- PdInGaTe₄ (space group #82), gap: own, wavelength: 589, thickness: 500: r2SCAN+rVV10 with independent particles and r2SCAN+rVV10's gap electronic contribution to the relative permittivity at the independent-particle level 12.59
- CaCd(SeCN)₄ (space group #2), gap: HSE06, wavelength: 589, thickness: 500: r2SCAN with independent particles and HSE06's gap electronic contribution to the relative permittivity at the independent-particle level 3.73
- 1T'''-molybdenum(IV) sulfide (space group #157): r2SCAN+D4 with independent particles and r2SCAN+D4's gap electronic contribution to the relative permittivity at the independent-particle level 20.46, variation of the optical absorption onset with polarisation 0.38 eV; vs experiment: MoS2 (2H, P63/mmc): electronic permittivity = 15.2 (in the basal plane, 298 K, Lorentz oscillator reflectance fit)
- Ge₂ON₂ (space group #36), gap: HSE06, wavelength: 589, thickness: 500: r2SCAN+rVV10 with independent particles and HSE06's gap electronic contribution to the relative permittivity at the independent-particle level 3.62
- Hg₂Sb₄O₅Br₄ (space group #14): r2SCAN with independent particles and HSE06's gap electronic contribution to the relative permittivity at the independent-particle level 4.63, Abbe value 12.4, variation of the optical absorption onset with polarisation 0.15 eV, maximum theoretical power conversion efficiency (PCE) of a solar absorber layer 500 nm thick 1.6 %
- Ca₄Hg₃Zn₄F₁₈ (space group #2): r2SCAN with independent particles and HSE06's gap electronic contribution to the relative permittivity at the independent-particle level 3.07, variation of the optical absorption onset with polarisation 1.36 eV, maximum theoretical power conversion efficiency (PCE) of a solar absorber layer 500 nm thick 1.4 %, optical absorption coefficient α at 589 nm 0.00 per μm
- CdZnSe₂ (space group #156): r2SCAN+rVV10 with independent particles and r2SCAN+rVV10's gap electronic contribution to the relative permittivity at the independent-particle level 6.78, variation of the optical absorption onset with polarisation 0.22 eV
- Sr2BeMoN4 (space group I-4), gap: HSE06, wavelength: 589, thickness: 500: PBE with independent particles and HSE06's gap electronic contribution to the relative permittivity at the independent-particle level 6.40